DFT results

[HSE06] α-quartz silica, nitrogen-for-oxygen substitution paired with the copper interstitial (N(O)–Cuᵢ), charge +2, spin 1, about C1 symmetry, nucleus: O with 2 Si at 1.66 to 1.67 Å and 1 Cu at 2.21 Å, 3.33 Å from the atom with the most spin: principal ¹⁷O hyperfine value (smallest in size) = -10.5 MHz, principal ¹⁷O hyperfine value (middle in size) = -10.6 MHz, principal ¹⁷O hyperfine value (largest in size) = -25.2 MHz, core-polarization part of the isotropic ¹⁷O hyperfine coupling = 3.54 MHz
[HSE06] monoclinic hafnium oxide, scandium-for-hafnium substitution (Sc(Hf)), charge 0, spin 1/2, about C1 symmetry, nucleus: O with 2 Hf at 2.14 to 2.23 Å and 1 Sc at 2.19 Å, with the most spin (remark: a lower, rearranged state exists): principal ¹⁷O hyperfine value (smallest in size) = 77.2 MHz, principal ¹⁷O hyperfine value (middle in size) = 77.8 MHz, principal ¹⁷O hyperfine value (largest in size) = -288 MHz, core-polarization part of the isotropic ¹⁷O hyperfine coupling = 103 MHz